Computed values

| Crystal | System | Theory | Force pulling the O back (at 7.31 fs) [eV/Å] | Force pulling the O back (at 17.29 fs) [eV/Å] | Force pulling the O back (at 34.46 fs) [eV/Å] | Force pulling the O back (at 59.36 fs) [eV/Å] | Force pulling the O back (at 83.94 fs) [eV/Å] |
|---|---|---|---|---|---|---|---|
| bare TiO₂(110) (rutile) | recoil ejection of O from the surface, outermost O held by 2 O-Ti bonds to the surface, knocked at 50° to the outward normal with a random open azimuth, 11.1 eV recoil, single trajectory, 1.15 nm² slab cell, 0 K | r2SCAN molecular dynamics | 3.74 | 3.01 | 0.50 | 0.12 | 0.10 |